Simulation summary

With DFT (PBEsol), we obtain for the point defect P_Se (site 1 of 2) in ordered PbS0.625Se0.375 [#10] (1 out of 6) (remark: doubtful) a substitutional energy of 1.7 eV. Calculations on the point defect Sn_Sb (site 2 of 4) in Al3In2PSb4 [#44] (1 out of 20) with DFT (r2SCAN) (remark: doubtful) yield a M_tot per cell of 0.250 μB and a maximum site-projected spin moment of 0.033 μB. With hybrid DFT (HSE06), we obtain for the point defect Mn_Hf (13-fold site) in Hf5Te4 [#87] (1 out of 15) a M_tot per cell of 3.105 μB and a maximum site-projected spin moment of 4.325 μB. Calculations on the (110) surface of La2I5 [P21/m] (7.7 Å film) with DFT (PBEsol) yield an ionization potential of 4.4 eV. With r²SCAN+D3(BJ)-ATM, we obtain for the neutral point defect Va_O (next to 5 Mg and 1 Zn) in ZnVMg6O8 [#123] (32-atom host supercell) a M_tot per cell of 6 μB and a maximum site-projected spin moment of 2.351 μB. Calculations on NiIrZrHf [#216] with HSE12s yield a calculated band gap E_g of 0.0 eV. With r²SCAN-L, we obtain for Ir2WMoZr2Hf2 [#115] a volume per atom of 18 Å³ per atom. Calculations on the neutral point defect Vac_N in TiLiNO [#59] (supercell size: 32 atoms, reference: pure elements) with hybrid DFT (HSE06) (remark: doubtful: it includes the strain energy of another functional's geometry) yield a formation energy E_f of 2.9 eV. With PBEsol+DMFT, we obtain for RhFe2Zr3 [#123] a largest local d moment surviving at long times in the paramagnet of 0.590 μB and a largest instantaneous d-shell magnetic moment of 1.794 μB. Calculations on the neutral point defect Va_Ni in NiCoV2Si2 [#166] (supercell size: 24 atoms, reference: pure elements) with DFT (PBEsol) yield a formation energy E_f of 0.5 eV. Calculations on SnVS2Se2 [#164] with PBEsol+DMFT yield a largest local d moment surviving at long times in the paramagnet of 0.844 μB and a largest instantaneous d-shell magnetic moment of 1.959 μB. Calculations on AlGa8Ni6 [#148] with DFT (r2SCAN) yield a ΔH_f of -0.5 eV atom⁻¹. Calculations on CuPdHf2 [#123] with DFT (r2SCAN) yield a unit-cell parameter a of 3.269 angstrom and a unit cell dimension c of 6.498 angstrom. With hybrid DFT (HSE06), we obtain for the neutral point defect Vac_Al (next to 1 Al) in Al4Ca5 [#12] (36-atom simulation cell, Al-rich chemical potentials) (remark: doubtful: it includes the strain energy of another functional's geometry) a formation energy E_f of 0.7 eV. With DFT-LDA, we obtain for SnCdNa2S4 [#82] a calculated largest eigenvalue gap in the neighborhood of the Fermi level of 1.777 eV and a calculated HOMO-LUMO gap of 1.777 eV. With r²SCAN+D3(BJ), we obtain for a (100)-oriented SnIn2ZnSr surface [#107] (film thickness 4.7 Å) a work function Φ of 4.0 eV. With DFT (PBEsol), we obtain for Ga substituting for Ge (site 2 of 2) in SrGe3 [I4/mmm] (1 in 24) a substitutional energy of 0.0 eV. Calculations on a (11-20)-oriented ordered Ba2Si0.5Ge0.5 surface [#166] (film thickness 11.1 Å) with SevenNet-l3i5 (machine-learned potential) yield a surface energy of 0.2 J m⁻². Calculations on Sc4GeN3 [#194] with hybrid DFT (HSE06) yield a N(E) within ~0.4 eV of E_F of 0.155 states/eV per atom. With WC, we obtain for a (101)-oriented ordered Ba2As0.5P0.5 surface [#123] (film thickness 17.6 Å) a N(E) within ~0.2 eV of E_F of 0.696 states/eV per atom. With DFT (PBEsol), we obtain for the point defect P_C in Zr2Hf3CN4 [#107] (1 out of 5) a substitutional energy of 1.5 eV. With MACE-MPA-0 (machine-learned potential), we obtain for the point defect Sb_Si (next to 3 Ge and 1 Sn) in ordered Si0.5Ge0.25Sn0.25 [#166] (1 out of 16) a substitutional energy of 0.0 eV. Calculations on PdK2S2 [#55] with hybrid DFT (HSE06) yield a ΔH_f of -1.0 eV atom⁻¹. With DFT-LDA, we obtain for Sn4CaSe5 [#71] a calculated HOMO-LUMO gap of 0.000 eV.